Computed values

formula	space group	system	theory	remark	result
monoclinic ZrO<sub>2</sub>	-	Pt<sub>Zr</sub>, charge -3, spin 1/2, about C1 symmetry, nucleus: O with 2 Zr at 1.97 to 2.06 Å and 1 Pt at 2.21 Å, 2.21 Å from the atom with the most spin	r2SCAN on HSE06 geometries	this charge is never the stable one; in a test radical the isotropic part was over 25% off the all-electron value	¹⁷O isotropic hyperfine coupling constant -91.6 MHz; electron–nuclear dipolar coupling constant T for ¹⁷O (A∥ = A<sub>iso</sub> + 2T) -11.0 MHz
o-HfO<sub>2</sub>	Pca2<sub>1</sub>, orthorhombic	Ta<sub>Hf</sub>, charge -1, spin 1, about C1 symmetry, nucleus: O with 2 Hf at 2.01 to 2.07 Å and 1 Ta at 2.18 Å, 2.18 Å from the atom with the most spin	hybrid DFT (HSE06)	the electron may be partly the host's own	¹⁷O isotropic hyperfine coupling constant 0.94 MHz; electron–nuclear dipolar coupling constant T for ¹⁷O (A∥ = A<sub>iso</sub> + 2T) 1.44 MHz; ¹⁷O C<sub>Q</sub> 1.94 MHz; η<sub>Q</sub> 0.36; integrated spin magnetization in the atom's Voronoi volume 0.070 electrons; net p-electron spin within the atom's projector augmented-wave sphere 0.006 electrons